Ge (space group Ia-3), (1 1 0) face, 7.3 Å layer with hydrogen surface passivation by PBEsol+D3(BJ) (remark: doubtful: it includes the strain energy of another functional's geometry) -> surface energy relative to the bulk and H2 molecules 0.657 J/m²
4H-SiC, (10-10) face, 10.7 Å layer with hydrogen surface passivation by MACE-MPA-0 (machine-learned potential) -> surface energy relative to the bulk and H2 molecules -0.388 J/m²
gray tin (Sn), (1 1 1) face, 15.1 Å layer with hydrogen surface passivation by SevenNet-0 (machine-learned potential) -> surface energy relative to the bulk and H2 molecules 0.297 J/m²
SiGe (space group Amm2), (010) surface, 13.9 Å film, hydrogen-capped by MACE-MPA-0 (machine-learned potential) -> surface energy relative to the bulk and H2 molecules 0.184 J/m²
Si2GeSn (space group P3m1), (11-20) face, 8.1 Å layer with hydrogen surface passivation by RPBE (remark: doubtful: it includes the strain energy of another functional's geometry) -> surface energy relative to the bulk and H2 molecules 0.186 J/m²
hexagonal diamond Si (space group P63/mmc), (10-10) surface, 16.6 Å film, hydrogen-capped by GGA-PBE -> surface energy relative to the bulk and H2 molecules 0.117 J/m²
SnSi2Ge3 (space group I-4m2), (1 0 0) face, 6.1 Å layer with hydrogen surface passivation by GGA-PBE (remark: doubtful: it includes the strain energy of another functional's geometry) -> surface energy relative to the bulk and H2 molecules 0.154 J/m²
SnSiGe2 (space group C2/m), (001) surface, 7.1 Å film, hydrogen-capped by MACE-MPA-0 (machine-learned potential) -> surface energy relative to the bulk and H2 molecules 0.357 J/m²
SnSi3 (space group Fmm2), (0 1 0) face, 4.8 Å layer with hydrogen surface passivation by GGA-PBEsol -> surface energy relative to the bulk and H2 molecules 0.307 J/m²
SnGe3 (space group P-3m1), (10-10) face, 7.2 Å layer with hydrogen surface passivation by PET-OMat-S (machine-learned potential) -> surface energy relative to the bulk and H2 molecules 0.236 J/m²
SnGe (space group Pmna), (1 0 0) face, 4.3 Å layer with hydrogen surface passivation by PET-MAD-S 1.6 (machine-learned potential) -> surface energy relative to the bulk and H2 molecules 0.458 J/m²
SiGe3 (space group P3m1), (11-20) surface, 8.0 Å film, hydrogen-capped by GGA-PBE -> surface energy relative to the bulk and H2 molecules 0.290 J/m²
cubic diamond (C), (1 1 0) face, 6.3 Å layer with hydrogen surface passivation by GGA-PBEsol -> surface energy relative to the bulk and H2 molecules -0.793 J/m²
Sn2SiGe3 (space group Imm2), (1 0 0) face, 4.2 Å layer with hydrogen surface passivation by GGA-PBEsol -> surface energy relative to the bulk and H2 molecules 0.339 J/m²
SiSn (space group Pmm2), (1 0 0) face, 6.4 Å layer with hydrogen surface passivation by PET-OMat-S (machine-learned potential) -> surface energy relative to the bulk and H2 molecules 0.162 J/m²
SnGe4Si (space group P3m1), (11-20) face, 8.2 Å layer with hydrogen surface passivation by GGA-PBE -> surface energy relative to the bulk and H2 molecules 0.276 J/m²
GeSi2 (space group P3m1), (11-20) face, 5.8 Å layer with hydrogen surface passivation by PET-MAD-S 1.6 (machine-learned potential) -> surface energy relative to the bulk and H2 molecules 0.289 J/m²
GeSi3 (space group P2/m), (0 0 1) face, 13.4 Å layer with hydrogen surface passivation by revPBE (remark: doubtful) -> surface energy relative to the bulk and H2 molecules 0.243 J/m²
SnSi5 (space group Imm2), (010) surface, 17.8 Å film, hydrogen-capped by LAK (remark: doubtful: it includes the strain energy of another functional's geometry) -> surface energy relative to the bulk and H2 molecules 0.054 J/m²
zinc-blende SnC (space group F-43m), (110) surface, 9.0 Å film, hydrogen-capped by r2SCAN+D3(BJ) (remark: doubtful: it includes the strain energy of another functional's geometry) -> surface energy relative to the bulk and H2 molecules -0.037 J/m²
Sn3GeSi2 (space group Imm2), (0 1 0) face, 4.3 Å layer with hydrogen surface passivation by PET-OMAD-S (machine-learned potential) -> surface energy relative to the bulk and H2 molecules 0.329 J/m²